Calculated properties

DFT (LDA) gives Mg2Cd2Zn2TeSe5 [Pm, no. 6] (remark: doubtful: it includes the strain energy of another functional's geometry) an excess enthalpy over a mechanical mixture of R3m MgCdZnTe3 and R3m MgCdZnSe3 of 32.19 meV/atom.
DFT-r2SCAN predicts that KPt2Se3 [R-3m, no. 166] has a calculated energy band gap of 1.11 eV.
DFT (LDA) gives Y2SiSe [I41/amd, no. 141] an electronic DOS in a window of about ±0.2 eV centered on the Fermi energy of 0.228 states/eV per atom.
rVV10 predicts that ScIn2SbTe6 [Pm, no. 6] has a mean atomic volume of 35.3 A^3/atom.
rVV10 gives Ge2SeTe [R3m, no. 160] (uniaxial [1-100] strain of +1.5%) a calculated energy band gap of 0.43 eV.
DFT-r2SCAN predicts that BeO [P42/mnm] (+1.5% uniaxial strain along [100]) has a strain energy E_s of 1.427 meV/atom and a uniaxial stress (tension positive) of 4.319 GPa.
DFT-r2SCAN predicts that ZrAuZn4 [P6/mmm] (+1.6% biaxial strain in the (11-20) plane) (remark: without LO-TO splitting) has a highest Γ-point phonon frequency of 222 1/cm.
rev-vdW-DF2 gives monteponite (CdO) ((110) biaxial strain, ε = -1.5%) an electronic DOS in a window of about ±0.2 eV centered on the Fermi energy of 0.221 states/eV per atom, a mean Fermi velocity ⟨v_F⟩ of 2.234 10⁵ m/s, a strain energy E_s of 3.655 meV/atom and a mean in-plane stress (negative in compression) of -2.939 GPa.
DFT (LDA) predicts that Ti4AuC2S [P-6m2] (on the lattice of V4AuC2S) has an electronic DOS in a window of about ±0.2 eV centered on the Fermi energy of 0.561 states/eV per atom.
HLE17 predicts that Pb3HgSTe3 [R3m, no. 160] has a hole effective mass m_h* harmonically averaged over directions of 1.305 m0.
PBEsol+DMFT predicts that TlMgRhI6 [P312, no. 149] has a largest paramagnetic-state d-shell local moment at long times of 0.000 Bohr magnetons and a highest instantaneous on-site magnetic moment of the d electrons of 1.120 Bohr magnetons.
DFT-r2SCAN predicts that rock-salt MgSe [Fm-3m] (-2% biaxial strain in the (001) plane) has a calculated energy band gap of 2.35 eV. In experiments on unstrained MgSe (zinc blende, F-43m), the band gap is 4.05 eV (300 K).